formula & system & theory & remark & initial-state chemical shift of the O 1s binding energy from its mean in the defect-free film [eV] & initial-state ΔBE(O 1s) vs. the same atom without the defect [eV] \\
\hline
amorphous InGaZnO4 of low density (5.53 g/cm³) & O atom (bonded to 3 In; to 4 In without the defect; 2.52 Å from the defect) at an O vacancy holding two H (charge 0; as two H on metals; the missing O was bonded to 3 In and 1 Ga; nearest metals Ga at 1.9 Å, In at 2.3 Å, In at 2.4 Å, In at 2.8 Å and In at 3.6 Å) & r2SCAN & not checked against measurements; a learned potential made the glass; includes a lasting rearrangement of the glass; with the core hole its sign may differ & 0.03 & 0.19 \\